We ran r2SCAN+rVV10 on the reaction Al-O + H2 → Al-H + H-O of one molecule with one Al-O bond in amorphous Zr2Al2O7 (at one 1.83 Å bond picked as typical, with the attacked Al bonded to 5 O, and the leaving O to 2 Al and 1 Zr at angles of 105° and 152° to the bond, with the molecule beside it, before it reacts) (remark: a learned potential made the glass) and found that its Al–O distance (attacked atom to leaving atom) is 1.85 Å, its Al–H distance (attacked atom to the molecule's attacking atom) is 2.44 Å, its H–H separation between the attacking and transferring atoms of the molecule is 0.74 Å and its internuclear distance r from the migrating H to the leaving-group O is 2.45 Å.